orthorhombic Cs2GeTe3 (Cmc21, #36) by r2SCAN+rVV10 → E_f -0.7 eV/atom